Calculated properties

ωB97M-V//r²SCAN+rVV10 predicts that the reaction O-H* + SiMe2(nOct)(NMe2) → O-SiMe2(nOct)* + HNMe2 (SiMe2(nOct)(NMe2) = (dimethylamino)dimethyl(octyl)silane) on OH-terminated amorphous SiO2 (4.1 OH nm⁻²) (2.90 nm² surface unit cell) (remark: not checked against measurements; one patch of a glass that a learned potential made; the slab has a lower form) has a reaction energy (from the separated reactants to the separated products) of -1.14 eV and a reaction energy (from the separated reactants to the separated products, with the surface annealed) of -1.27 eV.
DFT (r2SCAN) predicts that an In atom (bonded to 5 O; 3.56 Å from the defect) at an O vacancy holding one H (charge -1; as H on metal; the missing O was bonded to 2 In and 1 Zn; nearest metals In at 1.6 Å, In at 1.8 Å, Zn at 2.2 Å, Zn at 2.6 Å and In at 3.4 Å) in amorphous InGaZnO4 of low density (5.24 g/cm³) (remark: such values missed their lab check, which had only other elements; a learned potential made the glass; metals trap two of the electrons, and in HSE06 such forms are almost never as stable as charge +1) has a quadrupole coupling C_Q of ¹¹⁵In of -398 MHz and a field-gradient asymmetry η of 0.40.
RPBE ΔSCF on r²SCAN+rVV10 geometries predicts that a surface O atom (bonded to 3 Mo, and to Si of the adsorbate; 0.3 Å above the adsorbate-free surface's top heavy atom) beside reacted SiMe3(OEt) (split into C3H9Si (on O) and C2H5O (on Mo)) on O-covered Mo(110) (0.50 ML, threefold sites, 2×1) (adsorbed at a surface density of 0.89 × 10¹⁴ per cm²) (remark: its lab check passed, but had no case like this; other products may be lower) has a core-level O 1s binding energy (from the Fermi level, calibrated to one measured line) of 531.44 eV.
r²SCAN+rVV10 predicts that the reaction Si-CH3 + NH3 → Si-NH2 + CH4 of one molecule with one Si-CH3 bond in a-SiCN:H with 39 at.% H (modeled as Si36N22C28H54) (site selected as typical, Si–C distance 1.87 Å, first shell of 1 N and 3 C for the attacked Si, 3 H and 1 Si for the leaving C, Si–C–neighbor angles 105°, 113°, 116°) (remark: barely checked against measurements; the glass is a bond-switching model; probably about 0.2 eV too low, to judge by coupled cluster on molecules) has a transition-state energy (relative to the free gas and the empty glass) of 2.23 eV and an activation barrier (from the molecule's lowest state beside the bond) of 0.86 eV.
r²SCAN+rVV10 gives the band of the bend of GeH bonded to two Ge (the lower in wavenumber of 2 such; one mode per cell) at the reacting site after the step GeH3* → GeH* + H2(g) (at the two atoms of one dimer (Ge-GeH3 and Ge-H)) on Ge(001)-(2×1):H surface (termination intact outside the sites involved) (2.6 nm² supercell) (remark: the product may have lower forms) a harmonic wavenumber of 474 cm-1 and a harmonic wavenumber with D in place of H of 338 cm-1.
harmonic transition-state theory on RPBE//rev-vdW-DF2 gives the reaction Ru(cymene)(chd)* + O* → Ru(chd)* + cyclo[C(CH(CH3)2)CH(O)CHC(CH3)CHCH]* on Ru(0001) (chd: 1,3-cyclohexadiene, cymene: p-cymene) (remark: only an estimate, as no saddle converged) a log10 of the forward rate constant in s⁻¹ (200 °C, per site at unit coverages) of -0.1, a log10 of the forward rate constant in s⁻¹ (300 °C, per site at unit coverages) of 2.1, a log10 of the forward rate constant in s⁻¹ (400 °C, per site at unit coverages) of 3.6 and a log10 of the backward rate constant in s⁻¹ (300 °C, per site at unit coverages) of -5.0.
scalar-relativistic LDA gives the sodium–scandium neutral-atom pair in isolation (lowest-energy electronic solution found, head-on encounter, energy as E_CM) (remark: not checked against measurements) a distance of closest approach (at 1000 eV) of 0.4075 Å and a distance of closest approach (at 3000 eV) of 0.2499 Å.
LAK on r²SCAN geometries gives an O atom (bonded to 3 In at 2.09 to 2.18 Å) in amorphous oxide with a metal composition of In:Ga:Zn = 3:1:2 (non-defective cell, melt-quench realization 5) (remark: such values missed their lab check; a learned potential made the glass) a quadrupole coupling C_Q of ¹⁷O of 3.15 MHz.